DFT results

Crystal, Space group, Method, Shear modulus [GPa], Young's modulus [GPa]
La2NiHfO6, P21/c, DFT-r2SCAN, 72, 187
CaPb(BO3)2, R-3, DFT-r2SCAN, 54, 139
CaTe2O7, P212121, DFT-r2SCAN, 30, 80
PtTiO4, Cmmm, DFT-r2SCAN, 91, 244
KTi4O3N2, P-6m2, r²SCAN+rVV10, 117, 293
Co2HfGe, Pnma, DFT-r2SCAN, 68, 178
calcium nitride, C2/m, DFT-r2SCAN, 25, 66
HfTi2TaNbC4N, Cm, DFT-r2SCAN, 208, 501
GaSn2Bi, I-42d, r²SCAN+rVV10, 21, 55
Na12(CN2)5, C2/m, r²SCAN+rVV10, 19, 47
GdIn11Ge6Te35Se, P1, r²SCAN+rVV10, 7, 19
copper(II) chromate, P-1, r²SCAN+U+rVV10, 35, 86
Ba2PdGe, P21/m, DFT-r2SCAN, 11, 29
WPt2, Cmcm, DFT-r2SCAN, 102, 276
ZrNbNi6, Pmm2, DFT-r2SCAN, 77.3, 206
Cu3Mg16O19, P1, r²SCAN+U, 107, 265
Ba4Nb12O19, I4/mmm, DFT-r2SCAN, 100, 254
Ti13Se12S14, P-3m1, r²SCAN+rVV10, 27, 66
lanthanum niobate, I41/amd, r²SCAN+rVV10, 35, 95
CsThIr4Si4, P4/mmm, r²SCAN+rVV10, 58, 141
Hf16AgC12S8, P-3m1, DFT-r2SCAN, 60, 150
Zr2O3I2, C2/m, DFT-r2SCAN, 18, 44
K2InCr2HfSe8, C2/m, DFT-r2SCAN, 15, 38
YCoC2, P41, DFT-r2SCAN, 96, 245